Within r²SCAN+D3(BJ), monoclinic Bi$_2$Sb$_4$SeTe$_8$ (space group Cm) is found to have a direction-averaged hole mass m$_h$ (harmonic mean) of 0.154 m_0.
Within LAK, tetragonal ordered Sn$_{0.5}$Ge$_{0.5}$O (space group P4/nmm) is found to have a direction-averaged hole mass m$_h$ (harmonic mean) of 3.525 m_0.
rhombohedral ordered Ti$_{0.5}$Zr$_{0.5}$O$_2$ (space group R$\bar{3}$m) (at 10 GPa) was studied in LAK, where its direction-averaged hole mass m$_h$ (harmonic mean) equals 0.739 m_0.
trigonal CaP$_2$Zn$_2$ (space group P$\bar{3}$m1) (+2% biaxial (0001) strain at constant perpendicular cell length) was studied in PBEsol+D3(BJ), where its direction-averaged hole mass m$_h$ (harmonic mean) equals 0.240 m_0, its ΔE vs. the undeformed cell equals 8.612 meV atom⁻¹ and its mean in-plane stress (negative in compression) equals 4.008 GPa.